[one-shot HSE06 on r2SCAN+rVV10 orbitals and geometries] free-standing (001) slab of tetragonal (P42/nmc) HfO₂ with 6 cation layers, indexing cell 3.6 Å × 3.6 Å × 5.2 Å, NH₃ uptake of 2 per 25 Å² per side (remark: not checked against measurements; the bare film is only metastable; it may have no barrier to the lower form; only metastable): energy change from the bare film (per NH3 taken up, negative if favorable) = -0.530 eV
[harmonic transition-state theory on RPBE//rev-vdW-DF2] AlHBr₂* dissociation to AlHBr* + Br* on the (110) face of Al-terminated D0₂₃ (ZrAl3-type) ZrAl₃: log10 of the forward rate constant in s⁻¹ (200 °C) = 10.2, log10 of the forward rate constant in s⁻¹ (300 °C) = 10.6, log10 of the forward rate constant in s⁻¹ (400 °C) = 10.9, log10 of the backward rate constant in s⁻¹ (300 °C, per site at unit coverages) = 10.7, log10 of the reaction probability per collision from the gas (300 °C) = 0.0
[rev-vdW-DF2] the reaction CCHCH2CHCCHCHC* → CCHCHCHCCHCHC* + H* on Pt(111) (remark: this method missed its lab check): activation barrier from the adsorbed reactant = 1.07 eV
[RPBE//rev-vdW-DF2] the reaction Si3H8* → SiH3SiH2* + SiH3* on Si-terminated Mo3Si(110) precovered with 3.7 N(CH3)2 per nm², 1.35 nm² cell (remark: the layer rearranges into a higher form than its reference, and a lower one may exist; the search may have missed a lower arrangement of the layer): energy of the transition state relative to the gas-phase reactant = 0.22 eV, energy of the transition state less that on the clean surface, both relative to the gas = 0.77 eV